Simulation summary

aqueous cleavage of the Hf-N bond of Hf(NH2)3-NHHf(NH2)3 (a cluster model of a nitrogen-rich nitride of Hf) by HCl, via initial addition of the incoming ligand to the metal, 1 M etchant as a preformed complex, 3 added explicit waters
functional: LC-ωPBE-D3(BJ)/SMD//B3LYP-D4
remark: this method missed its lab check; includes the metal's uptake of water; the metal may hold too few waters; forms with a further bridge, which can be much lower, were left out
relative Gibbs energy of the pre-reactive complex (25 °C, separated reactants as zero): -445.3 kJ/mol
relative Gibbs energy ΔG of the intermediate (bond uncleaved, incoming non-water group bound to the metal, 25 °C, separated reactants as zero): -475.5 kJ/mol
G(product complex) − G(separated reactants) at 25 °C: -418.3 kJ/mol

CO2 adsorbed on hydroxylated monoclinic ZrO2(-111), with 4.5 bridging OH per nm², coverage 0.75 per nm², intact
functional: RPBE-D3//r2SCAN+rVV10
remark: not checked against measurements; a bond of the surface opens
adsorption energy (negative if bound): -0.39 eV

aqueous Ge-H bond breaking on germanium (GeH(GeH$_3$)$_2$-H cluster) with NH$_3$ as the etching species, direct mechanism with no adduct intermediate, 3 additional explicit waters, etchant concentration 1 mol/L
functional: r2SCAN-D4/SMD//B3LYP-D4
remark: this method missed its lab check
relative Gibbs energy of the pre-reactive complex (25 °C, separated reactants as zero): 27.9 kJ/mol
ΔG of the intermediate vs. separated reactants (bond broken, new group bound to the center, 25 °C): 158.1 kJ/mol
Gibbs free energy of TS2 (2 H transfers) relative to the separated reactants at 25 °C: 158.8 kJ/mol
G(product complex) − G(separated reactants) at 25 °C: 48.2 kJ/mol

a-InGaZnO (In:Ga:Zn = 2:1:2), O atom (bonded to 1 Ga and 3 Zn; 2.88 Å from the defect) at an O vacancy holding one H (charge -1; as H on metal; the missing O was bonded to 1 In, 1 Ga and 2 Zn; nearest metals Ga at 1.5 Å, In at 1.9 Å, Zn at 2.2 Å, In at 3.0 Å and In at 3.6 Å)
functional: r2SCAN meta-GGA
remark: not checked against measurements; a learned potential made the glass; metals trap two of the electrons, and in HSE06 such forms are almost never as stable as charge +1; without the cell's charged background, about 0.2 eV higher per unit of positive charge; with the core hole its sign may differ
initial-state O 1s core-level shift (CLS) from the mean O binding energy in the defect-free film: 0.34 eV
O 1s binding energy shift in the initial-state approximation, relative to the same atom without the defect: 0.11 eV

a-InGaZnO (In:Ga:Zn = 4:1:1), O atom (neighbours Ga at 1.84 Å (which has 4 O), Zn at 1.87 Å (4 O), In at 2.15 Å (5 O)), defect-free, melt-quenched sample 4, broadened by 1 eV, energy scale aligned to the experimental peak of ZnO
functional: r2SCAN with a full core hole
remark: not checked against measurements; a learned potential made the glass
X-ray absorption cross-section σ at O K-edge peak 1 of 3: 1.07 Mb
maximum cross-section σ$_{max}$ of O K-edge absorption peak 2 of 3: 0.88 Mb
oxygen K-edge X-ray absorption cross section at peak 3 of 3: 0.47 Mb

Si$_3$N$_4$ [P6$_3$/m], β-Si$_3$N$_4$ type, [2$\bar{1}$$\bar{1}$0] tension, other stress components relaxed
functional: DFT (PBEsol)
true stress in tension at 15% strain: 45.1 GPa
true stress in tension at 17.5% strain: 50.4 GPa
true stress in tension at 20% strain: 54.1 GPa
true stress in tension at 20.3% strain: 54.4 GPa

Cl-covered Ge(110), neutral Si atom on Ge's site, 1.36 nm² cell
functional: r2SCAN+rVV10
remark: this method missed its lab check; includes the strain of a crowded layer
total-energy difference E$_{surface}$ layer − E$_{6th}$ layer: -0.44 eV
segregation energy from the sixth atomic layer to the second atomic layer, negative if favourable: -0.09 eV
ΔE$_{seg}$(L6→L3), negative for favourable segregation: -0.01 eV
fourth-layer segregation energy, referenced to the sixth layer, negative if favourable: 0.00 eV

wurtzite ZnO with Mg on 33.3% of the cation sites, stress-free, one quasi-random Zn32Mg16O48 cell
functional: r2SCAN meta-GGA
remark: not checked against measurements
kt²: 11.7 %

gas-phase reaction Y(NEt2)3 → YH(NEt2)2 + EtN=CHMe
functional: ωB97M-V//PBE0-D3(BJ)
remark: not checked against measurements
molar enthalpy of reaction, Δ_rH_m, at 298 K: 181.4 kJ/mol
Gibbs free energy change of the reaction at 298 K and 1 bar: 119 kJ/mol
Gibbs free energy change of the reaction at 500 K and 1 bar: 73 kJ/mol
Gibbs free energy change of the reaction at 700 K and 1 bar: 27 kJ/mol

Si-Si bond cleavage in Si(SiH$_3$)(OH)$_2$-SiH$_3$ (a cluster model of silicon) by OH⁻ in aqueous solution, microsolvated by 3 extra waters, 1 mol/L etchant, associative route
functional: ωB97M-V/SMD//B3LYP-D4
remark: this method missed its lab check
ΔE$_{elec}$ of the product complex vs. separated reactants: -185.6 kJ/mol

a 5-layer stack of MoS2 in AbA BcB CbC AcA CbC stacking, sites lettered from the bottom, anions in capitals
functional: rev-vdW-DF2
remark: not checked against measurements
calculated E$_g$: 0.9 eV

YCo$_2$Si$_2$ [I4/mmm], r2SCAN-optimized geometry
functional: LAK
v$_F$ (Fermi-surface average): 5.72 ×10⁵ m/s

a-Al$_2$O$_3$ (7.2 OH/nm²), C atom (in C2F3O2; bonded to 3 F and C) of reacted CF3COOH (split into C2F3O2 (on Al) and H (on O)), areal coverage of 0.90 per square nanometer
functional: r2SCAN ΔSCF on r2SCAN+rVV10 geometries
remark: not checked against measurements; one small patch, and a learned potential made the glass; the surface is metastable, as it has a lower form; other products may be lower
C 1s binding energy shift relative to C bonded to 3 F and C in gas-phase CF$_3$COOH: -1.38 eV
initial-state contribution to the C 1s core-level shift relative to C bonded to 3 F and C in gas-phase CF$_3$COOH: -0.50 eV
C 1s BE shift due to final-state effects (ref. C bound to 3 F and C in CF$_3$COOH vapour): -0.88 eV

fragmentation of adsorbed SiIN(CH$_3$)$_2$ into N(CH$_3$)$_2$ and SiI adspecies on Si-terminated Mo$_3$Si(110)
functional: r2SCAN+rVV10//rev-vdW-DF2
remark: not checked against measurements
energy change of the surface reaction, each species adsorbed on its own: 0.29 eV

surface reaction CHC(ads) + O(ads) → C2(ads) + OH(ads) on Ir(111)
functional: optB88-vdW//rev-vdW-DF2
remark: not checked against measurements
energy change of the surface reaction, each species adsorbed on its own: 1.00 eV

sinoite (Si$_2$N$_2$O), Cu$_{i}$ migration, path: the lowest for long-range travel along one line, charge +1
functional: DD-r2SCAN
remark: not checked against measurements
E$_{mig}$: 0.27 eV
volume of migration, defined as +∂E$_m$/∂p: 6.6 Å^3
slope of migration energy vs. tensile biaxial strain in the (001) plane: -107 meV/%
slope of the hopping barrier versus tensile strain for uniaxial loading along [100]: -2 meV/%

aqueous cleavage of the Si-H bond of SiH(SiH3)2-H (a cluster model of silicon) by HF2⁻ with NH4⁺, reactants plus 3 explicit H2O, preformed etchant complex conc. 1 M, associative mechanism
functional: r2SCAN-D4/SMD//B3LYP-D4
remark: this method missed its lab check; the change with temperature is unreliable
log10 of the Eyring rate constant per bond (s⁻¹) at 80 °C and 1 M preassociated etchant: 0.4

SrAu2In2 [Pnma], r2SCAN structure, axes b < a < c
functional: DFT (PBEsol)
specific Sharvin conductance, (001) plane: 0.309 ×10¹⁵ S/m²
specific Sharvin conductance, (100) plane: 0.334 ×10¹⁵ S/m²
specific Sharvin conductance, (010) plane: 0.456 ×10¹⁵ S/m²
specific Sharvin conductance, (110) plane: 0.435 ×10¹⁵ S/m²
specific Sharvin conductance, (101) plane: 0.333 ×10¹⁵ S/m²
specific Sharvin conductance, (011) plane: 0.444 ×10¹⁵ S/m²

Ru/o-Hf$_{0.5}$Zr$_{0.5}$O$_2$/Ru stack in short circuit ((111)-oriented Pca2_1 film, (0001)-oriented metal), 6 cation planes thick, ordered alloy, hcp Ru strained to fit the film, abrupt single-domain model, polarization counted from cubic fluorite, with Al in place of all the outermost cations and 1/2 O removed for each outermost cation at its top interface
functional: r2SCAN+rVV10
remark: not checked against measurements
change in mean electron barrier of both interfaces on polarization reversal (P$_{up}$ − P$_{down}$): -0.16 eV
energy per unit area for upward polarization relative to downward: -0.12 J/m²
first-order offset voltage applied to the top electrode to make P$_{up}$ and P$_{down}$ equally stable: 0.19 V

O atom occupying a grain-boundary interstice in hcp Ru, asymmetric 70° boundary, (10 $\bar{6}$ $\bar{4}$ 1)/(8 $\bar{6}$ $\bar{2}$ $\bar{9}$), 137 sites prescreened with a machine-learned potential, this one at rank 130 from the most stable, 0.99 solute atoms per square nanometre
functional: r2SCAN meta-GGA
shortest O–Ru interatomic distance: 1.91 Å
Bader partial charge on the O solute: -0.97 e
Voronoi volume of the oxygen solute atom: 9.7 Å^3

SiF2 adsorbed on Si-terminated IrSi(011) (axes b < a < c)
functional: RPBE//rev-vdW-DF2
remark: the same calculation in rev-vdW-DF2 missed its lab check on binding energies
adsorption free energy in the harmonic approximation at 200 °C and 10 Pa: -0.98 eV
adsorption free energy in the harmonic approximation at 300 °C and 10 Pa: -0.72 eV
adsorption free energy in the harmonic approximation at 400 °C and 10 Pa: -0.46 eV

bare tungsten(110), reaction Ru(tmm)(CO)3 → C7H5O3Ru* + H* (by C-H scission; Ru(tmm)(CO)3 = tricarbonyl(trimethylenemethane)ruthenium) at a full inhibitor layer of trimethoxy(propyl)silane (bound by Si(nPr)(OMe)3 → SiC5H13O2* + CH2O* + ½ H2; 2.0 per nm²), 1.48 nm² surface unit cell, gas-phase pressure of 10 Pa
functional: transition-state theory on optB88-vdW//r2SCAN+rVV10
remark: not checked against measurements; an unconfirmed saddle; assumes that the H is carried off; the inhibitors move aside, over an unknown barrier; with estimated vibrations
log10 of the net rate per site in s⁻¹ at 150 °C, ignoring competing reactions: -14.5
log10 of the net rate per site in s⁻¹ at 250 °C, ignoring competing reactions: -12.4
log10 of the net rate per site in s⁻¹ at 350 °C, ignoring competing reactions: -10.9

anatase (TiO$_2$), Pd$_{i}$ center
functional: G₀W₀@r2SCAN + r2SCAN relaxation energies
remark: a lower state may be missing; less sure for a partly filled d or f shell; the host's gap is unsure; not converged with the cell's size; not checked against measurements
E(+/0) - E$_{VBM}$: 3.18 eV

bixbyite In2O3 [Ia-3], Be on In's site, charge -1, on the In site with 6 O at 2.13 to 2.23 Å
functional: r2SCAN meta-GGA
mean QTAIM charge q(In) of 2 atoms 3.4 Å from the centre of the defect: 1.92 e
Bader effective charge of an individual O atom at a distance of 3.4 Å from the defect center: -1.29 e
Bader effective charge of an individual In atom at a distance of 3.5 Å from the defect center: 1.92 e
Bader effective charge of an individual O atom at a distance of 3.5 Å from the defect center: -1.29 e
mean QTAIM charge q(In) of 2 atoms 4.1 Å from the centre of the defect: 1.94 e
Bader effective charge of an individual In atom at a distance of 4.4 Å from the defect center: 1.92 e